Within r2SCAN+rVV10, a C atom (in a molecule with no bond to the surface; bonded to H, 2 C and Hf; one of 5 alike) of intact adsorbed HfCp(NMe2)3 on Ru(0001) with 1 ML of H in fcc sites (at a coverage of 0.99/nm²) (remark: at best metastable, as a reacted form is lower) is found to have a bond length C-H of 1.08 Å, a shortest bond length C-C of 1.41 Å, a longest bond length C-C of 1.42 Å, a bond length C-Hf of 2.50 Å and a height above the adsorbate-free surface's top heavy atom of 5.3 Å. Within HSE06-D3(BJ)//r2SCAN+rVV10, the reaction Ni* + F* + HI(g) → NiI* + HF(g) at a top Ni atom (originally bonded to 5 F) on NiF2(110) (1.20 nm² cell) (remark: not checked against measurements) is found to have a reaction energy of the ligand's uptake of -0.49 eV. an extra Na atom in amorphous NbN (relaxed from the largest voids, mean over sites) was studied in r2SCAN (remark: a learned potential made the glass), where its Bader charge of Na (at rest) equals 0.80 e, its Bader volume of Na (at rest) equals 6.5 Å³, its magnetic moment of Na (at rest) equals 0 μB and its distance from Na to its nearest atom (at rest) equals 2.18 Å. An indium-for-aluminum substitution in NbAl$_3$ (niobium trialuminide) [I4/mmm, no. 139] (most favorable crystallographically distinct site, rich conditions limited only by the pure elements or spontaneous vacancies, no other intermetallics or compounds included) was studied in PBEsol on r2SCAN geometries (remark: not checked against measurements), where its solution energy (Nb-rich, In from bulk In) equals 0.29 eV and its solution energy (Al-rich, In from bulk In) equals 0.86 eV. Within HSE06, a near-interface Ge vacancy, SiO$_2$ on relaxed (001) Si$_{0.25}$Ge$_{0.75}$ (d$_{int}$ = 4.7 Å in Si$_{0.25}$Ge$_{0.75}$ (interface #2), 1NN shell: 3 Ge, 1 Si) (remark: one site in one model; includes a wider rearrangement of the stack; not converged with the cell's size; this method missed its lab check) is found to have a vertical level above valence band of Si0.25Ge0.75 (charge 0 to -1) of 0.41 eV, a relaxation energy after the vertical transition (charge 0 to -1) of 0.20 eV, a vertical level above valence band of Si0.25Ge0.75 (charge -1 to 0) of 0.02 eV, a relaxation energy after the vertical transition (charge -1 to 0) of 0.18 eV and a mass-weighted displacement ΔQ between the charge states (0/-1) of 5.8 amu^½ Å. Within r2SCAN+rVV10, the reaction In-O + NH3 → In-NH2 + H-O of one molecule with one In-O bond in In$_2$O$_3$ in the amorphous state (site picked for a low product: 2.15 Å bond, attacked In coordinated by 6 O, leaving O coordinated by 4 In at 95°, 103°, 124° to the bond) (remark: this method missed its lab check on reaction energies; a learned potential made the glass; other bonds change too; the search is unsure in glasses with a metal) is found to have a reaction energy (from the free gas and the empty glass, negative if favourable) of 0.11 eV. An ordered alloy with Sc on 1 of 8 Ti sites in TiN [Fm-3m] (neutral Ti7ScN8 cell of symmetry Fm-3m, in tension along [100], other stresses relaxed) was studied in PBEsol, where its true tensile stress (at 1% tensile strain) equals 5.49 GPa, its true tensile stress (at 2.5% tensile strain) equals 12.5 GPa, its true tensile stress (at 5% tensile strain) equals 21.5 GPa, its true tensile stress (at 7.5% tensile strain) equals 28.0 GPa, its true tensile stress (at 10% tensile strain) equals 32.3 GPa and its true tensile stress (at 12.5% tensile strain) equals 34.3 GPa. Within DD-r2SCAN, Re on Ga's site in zinc-blende GaAs [F-43m] (in its lowest form at each charge) is found to have a relaxation volume (charge +1, Fermi level at the valence band top) of 1.8 Å³, a relaxation volume (charge +1, Fermi level at the conduction band bottom) of 20.0 Å³, a slope of the formation energy with tensile biaxial strain in the (001) plane (charge +1, Fermi level at the valence band top) of -9 meV/% and a slope of the formation energy with tensile strain under uniaxial stress along [110] (charge +1, Fermi level at the valence band top) of -5 meV/%.